Calculated properties

According to LC-ωPBE-D3(BJ)/SMD//B3LYP-D4 with no outer waters, the solution-phase equilibrium SO4²⁻ + [Ce(SO4)(H2O)7]²⁺ ⇌ [Ce(SO4)2(H2O)5]⁰ + 2 H2O (solvent: water) (ligand, in any protonation state: sulfate) (remark: the same calculation in ωB97M-V/SMD missed its lab check; the method's mean absolute error on like measurements is 10.4 log units) has a log K for binding at 25 °C of 17.5. According to r2SCAN meta-GGA, a substitutional C impurity at the O site (C_O) in β-Ga2O3 [C2/m, no. 12] (Wyckoff letter i, multiplicity 4, bonded to 3 Ga, mean bond length 1.87 Å) has a nearest-neighbour distance d_NN of C (neighbour: O), charge +6 of 1.26 angstrom and a displacement of C from the lattice site in charge state +6 of 1.58 angstrom. At the ωB97X-D3(BJ) level, the gas-phase ligand exchange Ni(tmeda)Cl2 + Al(CH3)3 → Ni(tmeda)(CH3)Cl + Al(CH3)2Cl (tmeda: tetramethylethylenediamine) shows a distance between the newly bonded Al and Cl atoms in the second product of 2.11 angstrom, a Mayer's bond order for the new aluminum-chlorine bond in the second-listed product of 1.14 and a Hirshfeld atomic charge of Al in the second reaction product of 0.58 e. At the HSE06 ΔSCF level, a Ga atom (bonded to 3 N at 1.98 to 2.00 Å; 0.0 Å from the defect's centre; 0.8 Å into the GaN from the interface at the Ga face (0001) of GaN) at a Ga dangling bond (backed by three N) (charge 0; spin moment 1 μB; 0.8 Å into the GaN from the interface at the Ga face (0001) of GaN) in a stack of Al2SiO5 on (0001)-oriented GaN (remark: atoms' shifts narrowly missed their lab check; one small model of the interface; the mean of any spin-split line) shows a Ga 2p CLS vs. the same atom with the defect absent of 0.04 eV. At the LAK on r2SCAN geometries level, a Zn atom (bonded to 4 O; 3.31 Å from the defect) at interstitial H (charge +1; as a hydroxyl; nearest metals Zn at 2.4 Å, Ga at 2.4 Å, Zn at 2.6 Å, In at 2.7 Å and Ga at 3.3 Å) in amorphous mixed oxide of indium, gallium and zinc in the atomic proportions 1:1:4 (remark: such values missed their lab check; a learned potential made the glass; includes a lasting rearrangement of the glass) shows a ⁶⁷Zn quadrupole coupling constant (C_Q) of -13.0 MHz. At the HSE06 hybrid DFT level, a substitutional Al impurity at the Si site (Al_Si) in zircon (ZrSiO4) (charge +1, spin 1, about C2 symmetry, nucleus: Zr with 8 O at 2.06 to 2.30 Å, 2.22 Å from the atom with the most spin, mean of 2 alike) (remark: a lower, rearranged state exists; the isotropic part is numerically unsure by about 3 MHz; the isotropic part lacks core polarization) shows a ⁹¹Zr isotropic hyperfine coupling constant of 4.18 MHz. At the PBE0-D3(BJ) on r2SCAN+rVV10 geometries level, one Ar atom in SiOₓ glass (x = 1.5, simulated as Si44O66) (at one cell's bottleneck, in a ring of 6 Si and 6 O atoms, centred 1.95 Å from the nearest atom of the undisturbed glass, closest contact Ar to O 2.48 Å) (remark: not checked against measurements; the glass is a bond-switching model) shows an activation energy for permeation, from the gas phase to the top of the easiest path through the glass of 2.19 eV and a migration energy E_m (deepest site to the peak of the lowest-barrier path across the glass) of 2.46 eV. According to r2SCAN+rVV10, the reaction Ta-O + H2S → Ta-SH + H-O of one molecule with one Ta-O bond in Ta2O5 (amorphous) (precursor state, intact molecule beside a representative 1.9 Å bond in a 141° Ta–O–Ta bridge, target Ta bound to 6 O, departing O to 2 Ta) (remark: a learned potential made the glass; other bonds change too) has a QTAIM charge of the attacked Ta center of 2.86 e, a Bader charge q(O) of the leaving atom of -1.15 e, an atoms-in-molecules (AIM) net charge of the molecule's sulfur of -0.06 e and a q_Bader(transferred H) of 0.19 e. According to HSE06 on r2SCAN geometries, an O atom (bonded to 2 In and 2 Zn at 2.05 to 2.15 Å) in indium zinc oxide (amorphous, 2 In per 1 Zn) (non-defective cell, melt-quench realization 4) (remark: such values missed their lab check; a learned potential made the glass) has a ¹⁷O quadrupole coupling C_Q (eQV_zz/h) of -1.83 MHz. At the HSE06//r2SCAN+rVV10 level, an isolated Ta adatom on monolayer-H-covered diamond(111), one H bonded to each top C atom (remark: the same calculation in r2SCAN+rVV10 missed its lab check on barriers) shows a lowest-barrier direction's hop activation energy of 0.030 eV. According to r2SCAN+rVV10, the band of the rock of CH3 bonded to N (the highest in wavenumber of 4 such; one mode per cell) at the reacting site after the step SiMe3(NMe2) → SiMe3* + NMe2* on bare (111)-oriented Al (1.1 nm² supercell) (remark: not checked against measurements; the product may have lower forms) has a per-cell infrared absorption intensity for light polarized normal to the surface of 3.2 km/mol. According to rev-vdW-DF2//r2SCAN+rVV10, the ligand transfer F* + Al(C2H5)3 → C2H5* + AlF(C2H5)2, which hands C2H5 to a top Al atom (originally bonded to 3 O and 3 F) on fluorinated α-Al2O3(0001), θ(F) = 15.3 nm⁻² (surface unit cell of 1.37 nm²) (remark: r2SCAN+rVV10 missed its lab check on barriers; a surface atom is also pulled from its site; the product has a lower form) has an overall barrier including desorption (largest rise from any state to a later one) of 2.23 eV. At the r2SCAN-D4/SMD//B3LYP-D4 level, the cleavage of the Si–Ge bond by aqueous F⁻ in the Si(OH)3-Ge(SiH3)3 cluster model of SiGe (associative pathway, 3 additional explicit waters, etchant concentration 1 mol/L) (remark: this method missed its lab check) shows a free energy of the pre-reaction complex with respect to the isolated reactants at 25 °C of 4.7 kJ mol⁻¹, a ΔG of TS1 for Si-F bond formation at 25 °C with respect to the separate reactants of 36.1 kJ mol⁻¹, a G(first intermediate, adduct) − G(separated reactants) at 25 °C of 18.7 kJ mol⁻¹, a G(TS2) − G(separated reactants) for the Si–Ge bond-breaking step at 25 °C of 15.7 kJ mol⁻¹, a ΔG of the second intermediate vs. separated reactants (bond broken, new group bound to the center, 25 °C) of -33.2 kJ mol⁻¹ and a Gibbs free energy of TS3 (H transfer) relative to the separated reactants at 25 °C of -16.3 kJ mol⁻¹. At the r2SCAN meta-GGA level, an O atom (bonded to 1 Ga and 3 Zn; 3.15 Å from the defect) at an O vacancy holding one H (charge -1; as H on metal; the missing O was bonded to 1 Ga and 2 Zn; nearest metals Zn at 1.3 Å, Zn at 2.0 Å, Ga at 2.7 Å, Ga at 3.2 Å and Ga at 3.4 Å) in amorphous Ga-Zn oxide (Ga:Zn = 1:2) (remark: not checked against measurements; a learned potential made the glass; metals trap two of the electrons, and in HSE06 such forms are almost never as stable as charge +1; without the cell's charged background, about 0.2 eV higher per unit of positive charge; with the core hole its sign may differ) shows an initial-state chemical shift of the O 1s binding energy from its mean in the defect-free film of 0.13 eV and a ΔE_B(O 1s, initial state) with respect to the same site in the defect-free cell of -0.23 eV. At the r2SCAN with HSE06 band edges level, a substitutional Bi impurity at the Ga site (Bi_Ga) in zinc-blende GaP [F-43m, no. 216] shows a ZPL energy for electron capture by the +1 charge state of 1.24 eV, a relaxation energy for electron capture in charge state +1 of 0.22 eV, a mean phonon energy E_ph for capture of an electron by the +1 charge state of 37 meV, a lower limit on the Huang–Rhys factor for electron capture by a center of charge +1 of 5.9, a classical ΔE_b for nonradiative electron capture at charge +1 of 1.20 eV and an emission FWHM at room temperature for electron capture in charge state +1 of 0.27 eV. According to r2SCAN meta-GGA, a periodically ordered alloy containing 1 Ta_Ru per 16 Ru lattice sites in Ru [P6_3/mmc, no. 194] (Ru15Ta (P-6m2), uncharged cell, stretched in the [0001] direction with all other strains free to relax) (remark: run without spin, though a magnetic state lies lower at the highest stress) has a true stress in tension at 1% strain of 5.49 GPa, a true stress in tension at 2.5% strain of 13.1 GPa, a true stress in tension at 5% strain of 24.2 GPa, a true stress in tension at 7.5% strain of 33.4 GPa, a true stress in tension at 8.8% strain of 37.0 GPa and a true stress in tension at 10% strain of 39.7 GPa. At the r2SCAN molecular dynamics level, the Te primary knock-on atom (PKA) in Sb2Te3 (tetradymite structure, PKA bonded to 6 Sb, 140-atom supercell at 0 K, r2SCAN+rVV10 lattice constants, recoil direction [0.66 -1 0.34 -0.02], 48° off the nearest bond direction, impact parameter 0.9 Å to the Te atom 4.2 Å ahead, single trajectory at a PKA energy of 15.7 eV) shows a PKA displacement at t = 883.52 fs of 3.07 angstrom and a PKA displacement at t = 1326.02 fs of 3.58 angstrom. According to TASK on r2SCAN geometries, cubic SrTiO3 (Pm-3m) with Cl/(Cl+O) = 4.17% (2.1×10²¹ cm⁻³) (periodic dopants in the neutral charge state, lattice vectors of the r2SCAN-relaxed undoped host, spin-orbit effects omitted) (remark: the same calculation in HSE06 missed its lab check; forms that distort the whole host were lower) has an optical mass for the same number of electrons added to the frozen bands of the undoped host of 0.803 m0 and a rigid-band unscreened plasma energy of the pristine host at equal electron density of 1.90 eV. According to HSE06 hybrid DFT, the vacancy–H complex (Vac_O–H_i) in monoclinic HfO2 (3-fold Hf-coordinated O site, mean distance 2.08 Å, total magnetic moment 0 μB for q = +3 and 1 μB for q = +2) (remark: one charge is never the lowest (negative U); the pair isn't bound at some charges) has a (3+/2+) level relative to the valence band maximum of 3.54 eV and a (3+/2+) level's depth below the conduction band minimum of 2.18 eV. At the r2SCAN ΔSCF on r2SCAN+rVV10 geometries level, an O atom (bonded to H and C, and to Ru of the surface) of intact adsorbed phenol on pristine RuAl (110) facet (at a coverage of 1.00/nm²) (remark: not checked against measurements) shows a core-level O 1s binding-energy shift (relative to O bonded to H and C in gaseous phenol, after adding the adsorbate-free surface's work function) of -1.11 eV, an initial-state part of the O 1s shift (relative to O bonded to H and C in gaseous phenol, after adding the adsorbate-free surface's work function) of 1.93 eV and a final-state (screening) part of the O 1s shift (relative to O bonded to H and C in gaseous phenol, after adding the adsorbate-free surface's work function) of -3.04 eV. According to harmonic transition-state theory on r2SCAN+rVV10//rev-vdW-DF2, the reaction TiCpCl3* → TiCl3* + (Cp)* on Al-terminated Al3Ti(110) precovered with 7.1 CH3 per nm² (1.4 nm² cell) (remark: the same calculation in rev-vdW-DF2 missed its lab check on clean surfaces' barriers; an adsorbed state may be short-lived; the layer has a lower arrangement that the search missed; the program warned about an electronic state; the layer rearranges into a lower form than its reference; the search may have missed a lower arrangement of the layer; the layer is metastable; only an estimate, as no saddle converged; may be too fast, as any rise to the separated fragments isn't counted) has a decadic logarithm of the forward rate coefficient in s⁻¹ at 200 °C of -23.5, a decadic logarithm of the forward rate coefficient in s⁻¹ at 300 °C of -17.1 and a decadic logarithm of the forward rate coefficient in s⁻¹ at 400 °C of -12.6. At the r2SCAN+rVV10 on rescaled rev-vdW-DF2 geometries level, substitutional Mg at the Si site 2.1 Å below the Sc-terminated ScSi(010) surface (axis convention c < a < b) (remark: the same calculation in rev-vdW-DF2 missed its lab check on pure metals) shows a substitution energy of Mg for Si relative to bulk Mg and bulk Si of 2.27 eV and a ΔE_seg (this site minus the equivalent site at 5.4 Å depth) of -0.21 eV. At the G0W0 from r2SCAN + r2SCAN relaxation energies level, a Pt interstitial (Pt_i) in fluorite CaF2 (remark: a lower state may be missing; spin-orbit coupling matters here, and is left out; less sure for a partly filled d or f shell; the host's gap may be too narrow; not converged with the cell's size; not checked against measurements) shows a (1+/0) level relative to the valence band maximum of 6.11 eV and a (0/2−) level relative to the valence band maximum of 7.86 eV. According to optB88-vdW on rev-vdW-DF2 geometries, an ordered monolayer of the phosphonic acid C11H26NO3P (R-PO(OH)2 → RPO3H* + ½ H2, R = 11-aminoundecyl) on bare Ta(110) (remark: this kind of calculation missed its lab check) has an optimal packing density among 3.72, 4.35 and 5.21 (lowest energy per molecule) of 4.35 molecules/nm². According to a mean-field microkinetic model on optB88-vdW//rev-vdW-DF2 (worse than guessing on published processes), thermal atomic layer deposition of ZrSi2 on Si-terminated ZrSi2(021) (cell setting c < a < b) using ZrF4 followed by SiH3CH3 (doses: 10 Pa for 2 s then 100 Pa for 10 s, with 5 s purges) (remark: this model missed its lab check; saturation is unsure, as dense layers rebuild the surface; no growth of ZrSi2, with solid SiC favoured; that may be false, as this functional puts deposition too far uphill) has a net areal density of Si atoms added per cycle at 200 °C of 0.00 atoms/nm² and a net areal density of Zr atoms added per cycle at 200 °C of 0.00 atoms/nm². According to BEEF-vdW on rev-vdW-DF2 geometries, an ordered monolayer of the amine C8H19N (R-NH2 → RNH2*, R = octyl) on Ni(111) (clean surface) (packing density 3.85 molecules/nm², 1 per supercell) (remark: this kind of calculation missed its lab check; such changes were mostly too negative) has a work-function modification Δϕ due to the coating of -2.63 eV. At the LAK on r2SCAN geometries level, a Ga atom (bonded to 4 O; 3.39 Å from the defect) at an O vacancy with one H 2.6 Å away (charge -1; as H on metal; the missing O was bonded to 3 Ga; the metals nearest to the vacant site are Ga at 1.4 Å, Ga at 1.6 Å, Ga at 2.2 Å, Ga at 3.4 Å and Zn at 3.4 Å) in gallium zinc oxide (amorphous, 2 Ga per 1 Zn) (remark: such values missed their lab check; a learned potential made the glass; metals trap two of the electrons) shows a ⁷¹Ga NMR quadrupolar coupling parameter C_Q of 19.2 MHz. At the TASK level, an N vacancy near the interface of Si2N2O on Si(001) (0.2 Å into the Si from interface 1, at a site bonded to 3 Si) (remark: one site in one model; the defect moves or rebonds away from this site; the same calculation in HSE06 missed its lab check) shows a U_eff = E(q+1) + E(q−1) − 2E(q) at q = 0 of 0.15 eV. According to transition-state theory on rev-vdW-DF2 with r2SCAN+rVV10's prefactor, a single F atom adsorbed on clean GaAs(110) (remark: the same calculation in r2SCAN+rVV10 missed its lab check on barriers) has a rate constant k_hop(25 °C) per path, second easiest direction of 1e-10 s⁻¹, a rate constant k_hop(100 °C) per path, second easiest direction of 4.1e-06 s⁻¹, a rate constant k_hop(250 °C) per path, second easiest direction of 0.73 s⁻¹ and a rate constant k_hop(400 °C) per path, second easiest direction of 600 s⁻¹. At the rev-vdW-DF2 level, the reaction HCHO* → CH2* + O* on Mo(110) precovered with 10.7 F per nm² (1.12 nm² cell) (remark: this method missed its lab check on clean surfaces' barriers; the layer rearranges into a higher form than its reference, and a lower one may exist; the layer has a lower arrangement that the search missed) shows an activation energy from the adsorbed reactant of 0.47 eV and an E_TS − E(separately adsorbed products) of 1.91 eV. At the r2SCAN meta-GGA level, Hf diffusion by exchange with a vacancy in Ti2AlC [P6_3/mmc, no. 194] (Al-site substitutional–vacancy pair, vacancy also on the Al site) shows a Bader charge on Hf in the most stable configuration of -0.03 e, a magnetic moment of the hafnium atom in the minimum-energy configuration of 0.28 μ_B, a relaxation volume Ω_rel of the lowest-energy state of 3.8 Å^3, a shortest Hf-Ti distance in the lowest-energy state of 2.91 angstrom and a shortest Hf-Al distance in the lowest-energy state of 3.03 angstrom. At the rev-vdW-DF2 level, the dissociation of adsorbed CH3CHCH2 into adsorbed CH2CHCH2 and H on CO-precovered Ir(211) (7.3 CO per nm²) (1.09 nm² surface supercell) (remark: the layer has a lower arrangement that the search missed; the barrier may be too high, as the path starts above the reactants' lowest state; the layer rearranges into a higher form than its reference, and a lower one may exist) shows a carbon-hydrogen distance in the activated complex (bond being broken) of 1.39 angstrom, a magnitude of the imaginary frequency at the transition state in the rigid-slab approximation of 518 cm^-1, a net QTAIM charge on the adsorbate in the transition state of 0.07 e and a ZPE difference between transition state and initial state of -0.11 eV.